[HSE06 hybrid DFT] an O vacancy near the interface of amorphous SiO2 on amorphous InGaZnO4 (model 2), 1.2 Å into the amorphous InGaZnO4 from interface 1 (remark: one site in one model; one charge is only metastable; the glass itself may hold the carrier; the defect moves or rebonds away from this site; a nearby site is lower; a lower structure may be missing; this method missed its lab check): transition level above valence band of amorphous InGaZnO4 (+2/0) = 2.88 eV